At the DFT-r2SCAN level, GdTbAg2Se4 (#35) shows a total magnetic moment without the Tb 4f contribution of 0.00 μB per formula unit.